We ran a mean-field microkinetic model on rev-vdW-DF2 (worse than guessing on published processes) on thermal atomic layer deposition of Rh on Rh(100) using (MeCp)Rh(chd) followed by H2 (doses: 10 Pa for 2 s then 100 Pa for 10 s, with 5 s purges, chd: 1,3-cyclohexadiene) (remark: this model missed its lab check; the model has no sink for the precursor's carbon, so any that stays limits growth; no growth of Rh, with solid C favoured; that may be false, as this functional puts deposition too far uphill) and found that its net Rh atom uptake per ALD cycle at 100 °C is 0.078 atoms/nm².